Q: What does DFT (PBEsol) give for TiCo2P2 (space group I4/mmm, tetragonal)?
A: The lowest optical phonon at the zone centre (negative if imaginary) is 140.0 cm⁻¹.

Task: estimate the r2SCAN+D3(BJ) result for copper(I) telluride (space group Cmcm, orthorhombic) (under biaxial strain of +1% in the (010) plane).
Answer: volume 19 Å³ per atom

Q: What does HSEsol give for RhSbS (space group Pmn2_1, orthorhombic) (+1.5% [100] uniaxial strain)?
A: The computed band gap is 0.6 eV.

Q: What does r2SCAN meta-GGA give for Sr3GeS (space group Pm-3m, cubic)?
A: The volume is 35 Å³ per atom.